First-principles data

PET-OMAD-S (machine-learned potential) run on Cu₅S₇Si₂ [P1], As(Si), 1 out of 4 finished: substitution energy = 1.91 eV
vdW-DF-cx run on RhRuSnZn [F4̄3m], Ag(Zn), 1 out of 8 (remark: doubtful: it includes the strain energy of another functional's geometry) finished: substitution energy = 1.25 eV
DFT-PBEsol run on CGeSi [Cm], P(C) (site 1 of 2), 1 out of 12 finished: substitution energy = -0.17 eV
DFT-PBEsol run on RbGaCr2O8 [C2/m, No. 12], K-for-Rb substitution, on 1 of 4 sublattice sites finished: substitution energy = 0.10 eV
r2SCAN+SOC run on In₁₂La₃Mg [P4/mmm], Hf(La) (site 1 of 2), 1 out of 6 (remark: doubtful: it includes the strain energy of another functional's geometry) finished: substitution energy = 2.13 eV
DFT-r2SCAN run on tetragonal MoO₄Sr, Mg(Sr), 1 out of 4 finished: substitution energy = 2.59 eV
optPBE-vdW run on C₃TaTi₂ [P3̄m1], N(C) (next to 3 Ta and 3 Ti), 1 out of 12 (remark: doubtful: it includes the strain energy of another functional's geometry) finished: substitution energy = -1.40 eV
r2SCAN+rVV10 run on NbRh [Pmma], Fe(Rh) (site 1 of 2), 1 out of 12 finished: substitution energy = 1.77 eV
DFT-HSE06 run on Ag₂AlF₆Na [R3̄], Pb(Na), 1 out of 4 (remark: doubtful: it includes the strain energy of another functional's geometry) finished: substitution energy = 3.95 eV
DFT-HSE06 run on enargite-type Cu₃S₄Sb, In(Cu) (site 2 of 2), 1 out of 12 finished: substitution energy = 0.10 eV
TM run on La2ScRh4Si3 [C222], Ag substituting for Rh (site 2 of 3), 1 in 12 (remark: doubtful: it includes the strain energy of another functional's geometry) finished: substitution energy = 2.12 eV
SCAN run on Ca₂PtRh₃ [R3̄m], Mg(Ca), 1 out of 8 (remark: doubtful: it includes the strain energy of another functional's geometry) finished: substitution energy = 0.74 eV
DFT-PBEsol run on Nb2Ga3Al3 [P-4m2], W substituting for Nb, 1 in 8 (remark: doubtful) finished: substitution energy = 1.43 eV
PET-OMat-S (machine-learned potential) run on HfTe₁₀Ti₄ [P3̄m1], Se(Te) (site 5 of 5), 1 out of 30 (remark: doubtful: it includes the strain energy of another functional's geometry) finished: substitution energy = -0.56 eV
r2SCAN+rVV10 run on Sr2Cu3Ga4Ge [P-4m2], Al substituting for Ge, 1 in 4 finished: substitution energy = -0.16 eV
DFT-PBEsol run on Al₄In₃N₈Sc [P3m1], Ge(In) (site 3 of 3), 1 out of 9 finished: substitution energy = -0.69 eV